Computed values

crystal  case  functional  C-O distance in the transition state (breaking bond) [Å]  magnitude of the transition state's imaginary frequency (rigid slab) [cm-1]  net Bader charge on the adsorbate in the transition state [e]  zero-point correction to the forward barrier [eV]
reaction CH3C(CH2)C(CH3)CH2O* → dmbd* + O* on Ru(10-15)  dmbd: 2,3-dimethylbutadiene  rev-vdW-DF2  1.85  438  -0.82  -0.05